Formula & System & Theory & Remark & Result \\
\hline
a-InGaZnO$_4$ & Zn atom (bonded to 5 O at 1.97 to 2.20 Å) (the lower in coupling of 2 such), defect-free, melt-quenched sample 7 & LAK on r2SCAN geometries & such values missed their lab check; a learned potential made the glass & quadrupole coupling C_Q of ⁶⁷Zn 11.7 MHz \\
a-InGaZnO (In:Ga:Zn = 5:1:6) & Zn atom (bonded to 4 O; 3.92 Å from the defect) at an O vacancy holding two H (charge +2; as one H on metal and a hydroxyl; the missing O was bonded to 1 In, 1 Ga and 1 Zn; nearest metals Zn at 1.7 Å, Ga at 2.0 Å, In at 2.8 Å, Zn at 3.3 Å and Zn at 3.3 Å) & DFT (r2SCAN) & such values missed their lab check; a learned potential made the glass & quadrupole coupling C_Q of ⁶⁷Zn 32.8 MHz; field-gradient asymmetry η 0.63 \\
indium zinc oxide (amorphous, 1 In per 3 Zn) & Zn atom (bonded to 4 O; 3.36 Å from the defect) at an O vacancy holding two H (charge 0; as two H on metals; the missing O was bonded to 1 In and 3 Zn; nearest metals Zn at 1.9 Å, Zn at 2.1 Å, Zn at 2.2 Å, In at 2.3 Å and Zn at 3.0 Å) & LAK on r2SCAN geometries & such values missed their lab check; a learned potential made the glass & quadrupole coupling C_Q of ⁶⁷Zn 20.0 MHz \\
amorphous Ga-Zn oxide (Ga:Zn = 2:1) & Zn atom (bonded to 4 O; 3.36 Å from the defect) at interstitial H (charge +1; as a hydroxyl; nearest metals Zn at 2.3 Å, Ga at 2.4 Å, Zn at 2.6 Å, Zn at 2.8 Å and Ga at 3.1 Å) & LAK on r2SCAN geometries & such values missed their lab check; a learned potential made the glass & quadrupole coupling C_Q of ⁶⁷Zn -22.7 MHz \\
a-InGaZnO (In:Ga:Zn = 2:1:3) & Zn atom (bonded to 4 O at 1.90 to 2.05 Å), defect-free, melt-quenched sample 2 & DFT (r2SCAN) & such values missed their lab check; a learned potential made the glass & quadrupole coupling C_Q of ⁶⁷Zn -21.7 MHz; field-gradient asymmetry η 0.84 \\
indium zinc oxide (amorphous, 1 In per 5 Zn) & Zn atom (bonded to 4 O; 2.85 Å from the defect) at interstitial H (charge -1; as H on metal; nearest metals Zn at 1.6 Å, Zn at 1.7 Å, Zn at 2.7 Å, Zn at 2.7 Å and Zn at 2.8 Å) & HSE06 on r2SCAN geometries & such values missed their lab check; a learned potential made the glass; usually not the lowest form at this charge & quadrupole coupling C_Q of ⁶⁷Zn 16.1 MHz \\
a-InGaZnO (In:Ga:Zn = 1:3:6) & Zn atom (bonded to 4 O at 1.92 to 2.05 Å), defect-free, melt-quenched sample 2 & LAK on r2SCAN geometries & such values missed their lab check; a learned potential made the glass & quadrupole coupling C_Q of ⁶⁷Zn 17.3 MHz \\
a-InGaZnO (In:Ga:Zn = 1:2:1) & Zn atom (bonded to 4 O; 3.43 Å from the defect) at an O vacancy (charge 0; the missing O was bonded to 1 In and 2 Ga; nearest metals Ga at 1.4 Å, In at 1.7 Å, Ga at 2.9 Å, Zn at 3.3 Å and Ga at 3.4 Å) & DFT (r2SCAN) & such values missed their lab check; a learned potential made the glass; the sign means little, as η is near 1 & quadrupole coupling C_Q of ⁶⁷Zn -21.4 MHz; field-gradient asymmetry η 0.91 \\
a-InGaZnO (In:Ga:Zn = 1:1:2) & Zn atom (bonded to 4 O and 1 H; to 4 O without the defect; 2.00 Å from the defect) at an O vacancy holding two H (charge 0; as two H on metals; the missing O was bonded to 3 In and 1 Zn; nearest metals In at 2.1 Å, Zn at 2.3 Å, In at 2.5 Å, In at 2.6 Å and Zn at 3.4 Å) & HSE06 on r2SCAN geometries & such values missed their lab check; a learned potential made the glass; includes a lasting rearrangement of the glass & quadrupole coupling C_Q of ⁶⁷Zn 25.3 MHz \\
a-InGaZnO (In:Ga:Zn = 1:1:4) & Zn atom (bonded to 4 O; 3.62 Å from the defect) at an O vacancy holding one H (charge +1; as H on metal; the missing O was bonded to 4 Zn; nearest metals Zn at 2.0 Å, Zn at 2.0 Å, Zn at 2.0 Å, Zn at 3.0 Å and Zn at 3.4 Å) & HSE06 on r2SCAN geometries & such values missed their lab check; a learned potential made the glass & quadrupole coupling C_Q of ⁶⁷Zn -18.8 MHz \\
a-InGaZnO (In:Ga:Zn = 2:1:1) & Zn atom (bonded to 4 O; 3.52 Å from the defect) at an O vacancy (charge +2; the missing O was bonded to 2 In, 1 Ga and 1 Zn; nearest metals In at 2.1 Å, Zn at 2.4 Å, Ga at 2.4 Å, In at 2.7 Å and In at 3.5 Å) & HSE06 on r2SCAN geometries & such values missed their lab check; a learned potential made the glass; the structure isn't a minimum in HSE06 & quadrupole coupling C_Q of ⁶⁷Zn -21.6 MHz \\
amorphous Ga-Zn oxide (Ga:Zn = 1:2) & Zn atom (bonded to 4 O; 2.97 Å from the defect) at an O vacancy (charge +2; the missing O was bonded to 4 Zn; nearest metals Zn at 2.2 Å, Zn at 2.6 Å, Zn at 3.0 Å, Ga at 3.1 Å and Zn at 3.2 Å) & DFT (r2SCAN) & such values missed their lab check; a learned potential made the glass & quadrupole coupling C_Q of ⁶⁷Zn 38.1 MHz; field-gradient asymmetry η 0.24 \\
a-InGaZnO (In:Ga:Zn = 1:3:2) & Zn atom (bonded to 4 O at 1.92 to 2.22 Å), defect-free, melt-quenched sample 7 & DFT (r2SCAN) & such values missed their lab check; a learned potential made the glass & quadrupole coupling C_Q of ⁶⁷Zn 35.9 MHz; field-gradient asymmetry η 0.37 \\
a-InGaZnO (In:Ga:Zn = 10:1:1) & Zn atom (bonded to 4 O; 3.76 Å from the defect) at an O vacancy (charge +2; the missing O was bonded to 2 In and 1 Ga; nearest metals In at 2.0 Å, In at 2.2 Å, Ga at 2.3 Å, In at 3.6 Å and Zn at 3.8 Å) & HSE06 on r2SCAN geometries & such values missed their lab check; a learned potential made the glass; includes a lasting rearrangement of the glass & quadrupole coupling C_Q of ⁶⁷Zn 26.9 MHz \\